| crystal | space group | case | expt. | method | remark | result |
|---|---|---|---|---|---|---|
| Al2AsP | R3m | - | - | vdW-DF-cx | - | harmonic mean of the directional hole effective masses 0.306 mₑ |
| Mo4SeTe7 | P3m1 | +1.5% biaxial strain in the (0001) plane, other dimensions held | - | rev-vdW-DF2 | doubtful: the gap is so narrow that the bands may be inverted | harmonic mean of the directional hole effective masses 1.305 mₑ |
| N4Sn3 | I-43d | - | - | DFT (PBEsol) | doubtful | harmonic mean of the directional hole effective masses 0.976 mₑ |
| HfO4Zr | Pc | +0.5% equibiaxial strain in (100) | - | DFT (PBE) | - | harmonic mean of the directional hole effective masses 1.957 mₑ; strain-induced change in total energy 0.544 meV atom⁻¹; average in-plane normal stress (+ tensile, − compressive) 1.760 GPa |
| BaF4Sr | P4/mmm | - | - | DFT (LDA) | doubtful | harmonic mean of the directional hole effective masses 2.646 mₑ |
| GeN3P | Amm2 | - | - | DFT (r2SCAN) | - | harmonic mean of the directional hole effective masses 0.854 mₑ |
| BiLiO3 | R-3 | fixed LiNbO3 cell | - | DFT (PBEsol) | doubtful | harmonic mean of the directional hole effective masses 2.302 mₑ |
| MgCdCu4Si2Se8 | Pm | - | - | DFT (PBE) | - | harmonic mean of the directional hole effective masses 0.357 mₑ |
| alpha-rhombohedral B | - | -1.6% equibiaxial strain in (10-10) | unstrained B (β-rhombohedral, R-3m): hole mass = 1.8 m_e | DFT (LDA) | - | harmonic mean of the directional hole effective masses 0.281 mₑ |
| CaCd2Mg2O6Zn | Cm | - | - | DFT (r2SCAN) | doubtful | harmonic mean of the directional hole effective masses 2.539 mₑ |
| cubic O3PbTi | - | - | - | DFT (PBE) | - | harmonic mean of the directional hole effective masses 0.448 mₑ |
| rhombohedral Al4C3 | - | +1.6% (0001) biaxial strain, out-of-plane dimension fixed | - | GLLB-SC | - | harmonic mean of the directional hole effective masses 0.718 mₑ |
| CdCl4Mg | C2/m | - | - | BLYP+D3 | doubtful | harmonic mean of the directional hole effective masses 1.473 mₑ |
| O8SnTi3 | C2/m | +2.4% (001) biaxial strain, out-of-plane dimension fixed | - | DFT (LDA) | - | harmonic mean of the directional hole effective masses 2.454 mₑ; average in-plane normal stress (+ tensile, − compressive) 11.94 GPa |
| As2S3 | C2/m | - | - | revPBE+D3(BJ) | doubtful | harmonic mean of the directional hole effective masses 0.347 mₑ |
| AlB2GaN4 | Amm2 | ε_[100] = -1%, uniaxial | - | DFT (LDA) | - | harmonic mean of the directional hole effective masses 0.633 mₑ |
| IMgPZn | P3m1 | at a pressure of 2 GPa | - | DFT (r2SCAN) | - | harmonic mean of the directional hole effective masses 0.598 mₑ |
| NaSe2Yb | R-3m | - | - | DFT (PBE) | 4f levels left out | harmonic mean of the directional hole effective masses 0.394 mₑ |
| Mo3Te8W | Pmm2 | - | - | rev-vdW-DF2 | doubtful | harmonic mean of the directional hole effective masses 1.522 mₑ |
| CdPbTe2 | P3m1 | - | - | DFT (r2SCAN) | doubtful | harmonic mean of the directional hole effective masses 0.485 mₑ |
| cristobalite-type BO4P | I-4 | - | - | WC | doubtful | harmonic mean of the directional hole effective masses 3.689 mₑ |
| MgO4Zn3 | P3m1 | -0.75% equibiaxial strain in (10-10) | - | DFT (PBE) | - | harmonic mean of the directional hole effective masses 0.808 mₑ; strain-induced change in total energy 0.852 meV atom⁻¹; average in-plane normal stress (+ tensile, − compressive) -1.312 GPa |
| AlKO6Zr2 | Amm2 | - | - | DFT (LDA) | doubtful | harmonic mean of the directional hole effective masses 2.363 mₑ |
| vacancy-ordered double perovskite Cl6Cs2Sn | - | +1.2% equibiaxial strain in (001) | - | DFT (r2SCAN) | doubtful | harmonic mean of the directional hole effective masses 1.954 mₑ |
| C2SnZr | P-4m2 | - | - | DFT (PBEsol) | - | harmonic mean of the directional hole effective masses 0.556 mₑ |
| O2Si | P1 | -2.4% equibiaxial strain in (001) | - | DFT (PBE) | doubtful | harmonic mean of the directional hole effective masses 6.595 mₑ |
| Ca4O6Zr | R-3c | - | - | DFT (PBEsol) | - | harmonic mean of the directional hole effective masses 1.728 mₑ |
| ClFLi2 | P4/mmm | - | - | MS2 | doubtful | harmonic mean of the directional hole effective masses 0.983 mₑ |
| GeSi2N4 | Pm | -2.4% biaxial strain in the (100) plane | - | DFT (PBE) | doubtful | harmonic mean of the directional hole effective masses 5.428 mₑ; strain-induced change in total energy 17.78 meV atom⁻¹ |
| cubic BaO3Ti | - | - | - | revPBE | doubtful | harmonic mean of the directional hole effective masses 1.116 mₑ |
| C2NaO6Y | C2 | - | - | DFT (PBE) | doubtful | harmonic mean of the directional hole effective masses 3.711 mₑ |
| NaCl-type AgCl | - | ε_[110] = -0.75%, uniaxial | - | DFT (LDA) | doubtful | harmonic mean of the directional hole effective masses 0.617 mₑ |